Ta2V2Cr7WMo4 (I-42m, No. 121) / DFT (r2SCAN) / electronic density of states near the Fermi level (within about 0.4 eV) 0.593 states/eV per atom / ΔE_mix vs. P-4m2 TaVW4Mo2 and P-4m2 TaVCr4Mo2 10.76 meV/atom
Sr6Ga5N (R-3c, No. 167), neutral Ga vacancy (V_Ga) (3-fold site), 24-atom supercell / r²SCAN+D3(BJ) / electronic density of states near the Fermi level (within about 0.4 eV) 0.424 states/eV per atom
TaMo3Se6Te2 (P-6m2) / optB88-vdW / electronic density of states near the Fermi level (within about 0.4 eV) 0.272 states/eV per atom
Ta3Sn (Pm-3n), La substituting for Ta, 1 in 24 / optB88-vdW / electronic density of states near the Fermi level (within about 0.4 eV) 0.956 states/eV per atom
Zr3AlC2 MAX phase, Cl atom occupying a C lattice site (Cl_C), 1/12 substitution / hybrid DFT (HSE06) / electronic density of states near the Fermi level (within about 0.4 eV) 0.269 states/eV per atom
AgS2 (Pa-3, No. 205), neutral Ag antisite on the S site (Ag_S), 24-atom supercell / DFT (LDA) / electronic density of states near the Fermi level (within about 0.4 eV) 0.432 states/eV per atom
PdNi2Ge2Si (P4mm) / OFR2 / electronic density of states near the Fermi level (within about 0.4 eV) 0.442 states/eV per atom
YAsTe (P4/nmm), neutral Te vacancy, 48-atom cell / r²SCAN+SOC / electronic density of states near the Fermi level (within about 0.4 eV) 0.222 states/eV per atom
In4N3As (Cm, No. 8), Al atom occupying an In lattice site (Al_In) (next to 4 N), 1/16 substitution / hybrid DFT (HSE06) / electronic density of states near the Fermi level (within about 0.4 eV) 0.061 states/eV per atom
YNiGa (Pnma, No. 62) / hybrid DFT (HSE06) / electronic density of states near the Fermi level (within about 0.4 eV) 0.510 states/eV per atom
LaRh2NiB (P2/m, No. 10), Fe atom occupying a Ni lattice site (Fe_Ni), 1/6 substitution / DFT-PBEsol / electronic density of states near the Fermi level (within about 0.4 eV) 0.273 states/eV per atom / spin polarization near the Fermi level -35.64 % / net magnetic moment of the simulation cell (spin only) 1.096 μ_B / maximum site-projected spin moment 1.192 μ_B
SrMg6Au4 (P-6m2, No. 187), neutral Mg vacancy (V_Mg) (12-fold site), 33-atom supercell / rev-vdW-DF2 / electronic density of states near the Fermi level (within about 0.4 eV) 0.416 states/eV per atom
MgMoIr2 (P4/mmm, No. 123), Pt atom occupying an Ir lattice site (Pt_Ir), 1/16 substitution / DFT (r2SCAN) / electronic density of states near the Fermi level (within about 0.4 eV) 0.513 states/eV per atom
ordered MoSi0.5Ge1.5 (Cm, No. 8) / DFT (LDA) / electronic density of states near the Fermi level (within about 0.4 eV) 0.218 states/eV per atom
Pd3Ni (I4/mmm) / mTASK / electronic density of states near the Fermi level (within about 0.4 eV) 1.040 states/eV per atom / spin polarization near the Fermi level -63.48 % / maximum site-projected spin moment 1.162 μ_B
CoGa2Al6 (P31m, No. 157) / vdW-DF2 / electronic density of states near the Fermi level (within about 0.4 eV) 0.386 states/eV per atom
CoRuNi2Si2 (Pmn2_1, No. 31) / DFT (r2SCAN) / electronic density of states near the Fermi level (within about 0.4 eV) 0.484 states/eV per atom / spin polarization near the Fermi level -40.84 % / Voigt–Reuss–Hill shear modulus 82.94 GPa / E_Hill 220.3 GPa / maximum site-projected spin moment 1.472 μ_B / ΔE_mix vs. Pnma CoNiSi and Pnma RuNiSi -12.94 meV/atom
Y2Pd3ZnSi4 (P-4m2), Au substituting for Pd (4-fold site), 1 in 12 / DFT-PBEsol / electronic density of states near the Fermi level (within about 0.4 eV) 0.322 states/eV per atom
Co2Ag3Cu3 (R-3m, No. 166), Ni atom occupying a Cu lattice site (Ni_Cu) (next to 6 Co and 6 Cu), x_Ni = 8.33% / DFT-PBEsol / electronic density of states near the Fermi level (within about 0.4 eV) 0.748 states/eV per atom / spin polarization near the Fermi level -57.22 % / maximum site-projected spin moment 1.717 μ_B
ordered MnAl0.75Ga2.25 (P2/m, No. 10) / DFT-PBEsol / electronic density of states near the Fermi level (within about 0.4 eV) 0.399 states/eV per atom / spin polarization near the Fermi level 12.53 % / maximum site-projected spin moment 0.959 μ_B / ΔE_mix vs. P42/mnm MnGa3 and P42/mnm MnAl3 12.32 meV/atom
G-phase MnAl12, Au atom occupying an Al lattice site (Au_Al), x_Au = 2.08% / hybrid DFT (HSE06) / electronic density of states near the Fermi level (within about 0.4 eV) 0.241 states/eV per atom
Ni5Al3 (Cmmm) / HSE12 / electronic density of states near the Fermi level (within about 0.4 eV) 0.260 states/eV per atom
ordered ZrTa0.5Nb1.5N3 (Pm, No. 6), C atom occupying a N lattice site (C_N) (next to 3 Nb and 3 Zr), 1/12 substitution / hybrid DFT (HSE06) / electronic density of states near the Fermi level (within about 0.4 eV) 0.269 states/eV per atom
La6SbBi5 (C2/m, No. 12) / HSEsol / electronic density of states near the Fermi level (within about 0.4 eV) 0.116 states/eV per atom